* reaction Mo(CH2CHCH2)Cp(CO)2* + O* → Mo(CH2CHCH2)(CO)2* + cyclo[CH(O)CHCHCHCH]* on Mo(110) precovered with 9.1 O per nm², in-plane cell area 1.75 nm²: harmonic transition-state theory on r2SCAN+rVV10//rev-vdW-DF2 (remark: the same calculation in rev-vdW-DF2 missed its lab check on clean surfaces' barriers; the layer rearranges into a higher form than its reference, and a lower one may exist; the barrier may be too low, as DFT didn't follow the whole path; only an estimate, as no saddle converged; may be too fast, as any rise to the separated fragments isn't counted) base-10 logarithm of the per-site forward rate constant in s⁻¹ at 200 °C and unit coverages -29.3, base-10 logarithm of the per-site forward rate constant in s⁻¹ at 300 °C and unit coverages -21.7, base-10 logarithm of the per-site forward rate constant in s⁻¹ at 400 °C and unit coverages -16.3
* cubic BN (F-43m) with Zn/(Zn+B) = 3.12% (2.7×10²¹ cm⁻³), neutral dopants arranged periodically, fixed undoped r2SCAN cell, without spin-orbit interaction: HSE06 on r2SCAN geometries (remark: not checked against measurements; unreliable, as the coarse k-mesh may polarize the carriers falsely; its carriers are neither clearly free nor bound) spin splitting at the bottom of the conduction band (E_minority − E_majority) 0.010 eV
* monoclinic ZrO2 in P21/c, Tc on Zr's site, charge -3, spin 1, about C1 symmetry, nucleus: Zr with 7 O at 2.13 to 2.30 Å and 1 Tc at 2.71 Å, 2.71 Å from the atom with the most spin: HSE (remark: this charge is never the stable one; the ground state is unsure) Voronoi spin population of the atom -0.090 electrons, s-orbital spin population in the atom's PAW sphere -0.009 electrons, p-orbital spin population in the atom's PAW sphere -0.001 electrons, d-orbital spin population in the atom's PAW sphere -0.066 electrons
* As in place of one Al atom in the top plane of the Al-terminated NiAl(100) surface: rev-vdW-DF2 (remark: this method missed its lab check on pure metals; the clean slab may be magnetic; metastable, as the impurity lies lower away from the site) substitutional impurity formation energy (μ_As set by gaseous AsH3 minus 3/2 H2, μ_Al by bulk solid Al) -0.88 eV
* α-cristobalite SiO2(101) with 4.9 single silanols per nm², band of the Si-O stretch of OH bonded to Hf and Si (mixed with the motion of the slab's own bonds; bend of OH bonded to Si; 2 modes per cell) at the reacting site after the step O-HfCl3* + N2H4 → O-HfCl2(NHNH2)* + HCl (earlier: HfCl4 binds at O-H and loses Cl as HCl), 1.6 nm² cell: rev-vdW-DF2 (remark: not checked against measurements; the product may have lower forms; less sure, as it couples to atoms that were held) integrated IR absorption intensity per cell, polarised along the surface normal 55 km/mol
* a shorted capacitor of polar (Pca21) Hf0.5Zr0.5O2 (001) between Ti-ended TiN(111) electrodes, 8 cation planes thick, ordered alloy, rock-salt TiN strained to fit the film, abrupt single-domain model, polarization counted from cubic fluorite, polarized from bottom to top, with one added H atom between cation planes 4 and 5 from the bottom, one per 79 Å², neutral cell: LDA on r2SCAN+rVV10 geometries (remark: not checked against measurements; the film became distorted at an interface) formation energy of the added H, relative to H2 at 0 K, uncorrected 1.65 eV
* monoclinic HfO2, fluorine–lanthanum defect pair (FO–LaHf), charge -1, spin 1/2, on the O site with 3 Hf at a mean 2.08 Å, about C1 symmetry, nucleus: Hf with 7 O at 2.05 to 2.23 Å, 3.54 Å from the atom with the most spin: r2SCAN on HSE06 geometries (remark: hardly checked against measurements for such a metal; this charge is never the stable one; the orbital term is left out, and may be large; the isotropic part lacks core polarization) isotropic hyperfine coupling constant of ¹⁷⁷Hf 10.8 MHz, axial part (A∥ − A_iso)/2 of the ¹⁷⁷Hf hyperfine tensor -0.36 MHz
* Re adatom on free-standing h-BN monolayer containing a four-atom nanopore (one N and its three nearest neighbours) with one H attached to each of its 6 rim atoms: HSE06+rVV10 on r2SCAN+rVV10 geometries (remark: not checked against measurements; a trap on the path costs more to leave; assumes that the spin changes freely) permeation barrier across the sheet, referenced to the landing site 1.65 eV
* amorphous As2Se3 with one added Co atom, +1 charge state, average over supercells: r²SCAN (remark: a learned potential made the glass) Bader net charge qB of Co at the top of the migration barrier 0.57 e, saddle-point net spin moment for migration 1 μB, NN distance of Co (migration transition state, TS) 2.33 Å, network deformation energy of the glass in the activated state of the diffusion hop 2.24 eV
* cubic Y2O3, germanium–germanium defect pair (GeY–GeY), charge +1, spin 1/2, on the Y site with 6 O at a mean 2.28 Å and the Y site with 6 O at a mean 2.28 Å, about C1 symmetry, nucleus: O with 3 Y at 2.17 to 2.23 Å, 2.59 Å from the atom with the most spin: HSE (remark: this charge is never the stable one) isotropic hyperfine parameter a for ¹⁷O -39.8 MHz, anisotropic ¹⁷O hyperfine coupling constant b (A∥ = a + 2b) -9.44 MHz, ¹⁷O NQCC -1.82 MHz, ηQ 0.08, Voronoi spin population of the atom 0.072 electrons, s-orbital spin population in the atom's PAW sphere 0.005 electrons
* Si4O5N2 on Si(001), O atom (bonded to 2 Si at 1.62 to 1.63 Å with an angle of 151°; 2.3 Å from the defect's centre; 0.3 Å into the amorphous Si4O5N2 from the interface) at interstitial H (charge +1; 1.3 Å into the Si from the interface) in a stack: HSE06 ΔSCF (remark: atoms' shifts narrowly missed their lab check; one small model of the interface) XPS binding-energy shift of O 1s from the same atom's defect-free value 0.74 eV
* gaseous AlMe2(NHMe), name: dimethyl(methylamido)aluminium: binary-encounter-Bethe (BEB) theory on G0W0 levels//ωB97X-D3(BJ) (remark: not checked against measurements) electron energy at the peak of the ionisation cross section 69 eV
* Al diffusion along the coincidence interface of Rh(111) with O-terminated α-quartz SiO2(0001), matched at 13:4 surface cells, rotated by 13.9°, SiO2 strained by -1.5% and -1.5%: GGA-PBEsol (remark: the same calculation in r2SCAN missed its lab check; an idealized interface; metastable, as the host can rebuild around the defect) Em^[-101] (Al interstitial/interstitialcy) 1.43 eV, Em^[1-21] (Al interstitial/interstitialcy) 1.43 eV
* single Cr atom adsorbed at a close-packed step of Ir(100): RPBE (remark: the same calculation in r2SCAN+rVV10 missed its lab check on metal adatoms) ΔE_ads at the bottom of the step, from the free atom (negative for exothermic adsorption) -4.113 eV
* bare GaP(110), etch step *PH + HF(g) → F (on 1 Ga) + *PH-H (HF splitting its H-F bond; once the site has reacted with 1 HF), 1.25 nm² cell: r2SCAN+rVV10 length of the newly formed P-H bond in the product 1.42 Å
* zinc-blende GaAs in F-43m, Be on Ga's site next to a vacancy of As, charge -1, spin 1/2, about Cs symmetry, nucleus: Ga with 4 As at 2.45 to 2.46 Å, 4.13 Å from the atom with the most spin, mean of 2 alike: r2SCAN on HSE06 geometries (remark: this charge is never the stable one; the isotropic part lacks core polarization; in a test radical the isotropic part was over 25% off the all-electron value) ⁶⁹Ga isotropic hyperfine coupling 152 MHz, Ga-69 dipolar hyperfine constant A_dip (A∥ = A_iso + 2A_dip) 6.43 MHz
* a single Cu adatom at an A step (with a square microfacet) of Zn(0001): transition-state theory on r2SCAN+rVV10 (remark: this method missed its lab check on barriers; the adatom is metastable, as it's lower once it enters or rearranges the surface; only a scale, as the barrier is under 3 kT) jump rate per path over the step edge to the lower terrace at 25 °C 1.8e+12 s⁻¹, jump rate per path over the step edge to the lower terrace at 100 °C 1.8e+12 s⁻¹, jump rate per path over the step edge to the lower terrace at 250 °C 1.8e+12 s⁻¹, jump rate per path over the step edge to the lower terrace at 400 °C 1.9e+12 s⁻¹
* PtSSe (Se-Pt-S from the bottom) on ZrS2 bilayer midway between AbC AcB and AbC BaC stacking, stacking listed bottom to top, anions in uppercase, layers strained to a common in-plane lattice constant: HSE06-D3(BJ) on r2SCAN+rVV10 geometries (remark: not checked against measurements; sensitive to the layer spacing, which this method didn't relax) relative stacking energy (AbC AcB set to zero) 32.47 meV per unit cell
* β-Ga2O3:Pb (C2/m) with [Pb] = 3.2×10²¹ cm⁻³ (8.33% of the Ga sites), uncharged dopants in a regular array, each next to 6 oxygen atoms, r2SCAN lattice as before doping, mirror-only site symmetry, SOC ignored: LAK on r2SCAN geometries (remark: not checked against measurements; its carriers are neither clearly free nor bound) dopant-induced VB edge shift (host-core reference) -0.037 eV, Bloch character retained by the valence band edge 81 %, atom-projected weight of Pb at the valence band edge EV 0.5 %, valence band edge spin splitting (minority minus majority) 0.067 eV
* (NH2 + H)/AlN(10-10) at full coverage (one NH2 atop each surface Al, one H atop each surface N), band of the antisymmetric Hf-N stretch of NH2 bonded to Hf (2 modes per cell) at the reacting site before the step N-H* + N-Hf(NH2)3* → (N)2Hf(NH2)2* + NH3 (earlier: HfCl4 binds at N-H and loses Cl as HCl, then NH3 replaces the grafted group's Cl with NH2, releasing HCl (three times)), in-plane cell area of 0.9 nm²: rev-vdW-DF2 (remark: not checked against measurements; less sure, as it couples to atoms that were held) integrated IR absorption intensity per cell, polarised along the surface normal 12 km/mol
* aqueous H2PO4⁻ scission of the Si-O bond of Si(OH)2-O within the cyclic cluster Si(OH)2O(SiH2O)3, a SiO2 model, 3 additional explicit H₂O, etchant at 1 mol L⁻¹, associative reaction path: r2SCAN-D4/SMD//B3LYP-D4 (remark: this method missed its lab check; the change with temperature is unreliable) per-bond log10 TST rate (rate in s⁻¹) for 1 M etchant at T = 80 °C 1.6, per-bond log10 TST rate (rate in s⁻¹) for 1 M etchant at T = 160 °C 1.7
* the aqueous cleavage of the In-N bond of In(NH2)2(NH3)-NHIn(NH2)2(NH3) (a cluster model of InN) by HF2⁻, 3 further explicit waters, etchant at 1 mol/L, a path on which the metal first binds the new group: PBE0-D3(BJ)/SMD//B3LYP-D4 (remark: this method missed its lab check; the metal has fewer neighbors than in many solids, so may react far more easily than its film; the metal may hold too few waters; ωB97M-V's barriers on metals are below measured ones; forms with a further bridge, which can be much lower, were left out) largest free energy barrier at 25 °C measured from the reactants or any preceding minimum 52.3 kJ mol⁻¹, per-bond log10 TST rate (rate in s⁻¹) for 1 M etchant at T = 25 °C 3.6
* Ni2Si in Pnma, zirconium diffusion via vacancies, at a Ni lattice site with a paired Ni vacancy, cell axes ordered b < a < c: PBEsol on r2SCAN geometries (remark: not checked against measurements; an upper bound; activation energies built on it missed their lab check) Em along [100] 1.85 eV, upper estimate of the hopping barrier for two-dimensional migration within the (001) plane 1.99 eV, Em (3D), upper bound 2.18 eV, E_saddle,max (solute hops) − E_min (solute–vacancy pair) 1.66 eV
* the reaction cyclo[C(CH3)(NCH3)N(CH3)Si]* → SiC(CH3)(NCH3)2* on Ni(111): r2SCAN+rVV10//rev-vdW-DF2 (remark: the same calculation in rev-vdW-DF2 missed its lab check; a bond is so stretched that an adsorbate may be little more than its pieces; probably too high; only an estimate, as no saddle converged; further bonds break past the saddle) activation barrier relative to the adsorbed reactant 1.20 eV